Within DFT-r2SCAN, Mg₂Rh₅GaP₂ [P4/mbm] is found to have a formation energy of -0.76 eV per atom.

Within r2SCAN+U+rVV10, RbCaTiCl₆ [C2/c] is found to have a formation energy of -2.26 eV per atom.

Zr3NiRhIrAl3 [P-6] was studied in DFT-r2SCAN, where its formation energy equals -0.88 eV per atom.

La₂Pt₄ZnSb₃ [P4̄m2] was studied in DFT-r2SCAN, where its formation energy equals -1.00 eV per atom.

Within DFT-r2SCAN, Cs₂BaPu₃O₁₂ [P1̄] is found to have a formation energy of -2.62 eV per atom.

NiPdPtSn [P4/nmm] was studied in DFT-r2SCAN, where its formation energy equals -0.31 eV per atom.

Li2CaSnF8 [I-4] was studied in DFT-r2SCAN, where its formation energy equals -3.26 eV per atom.

Within DFT-r2SCAN, MnNiPtGa [F4̄3m] is found to have a formation energy of -0.51 eV per atom.

Ta₁₄NbMo [Cmmm] was studied in DFT-r2SCAN, where its formation energy equals -0.02 eV per atom.

Pd₃Pt₂Al [Cmmm] was studied in DFT-r2SCAN, where its formation energy equals -0.48 eV per atom.

Within DFT-r2SCAN, ZrTiZn6 [P-6m2] is found to have a formation energy of -0.25 eV per atom.

Ti₃Ag₄ [I4/mmm] was studied in DFT-r2SCAN, where its formation energy equals 0.01 eV per atom.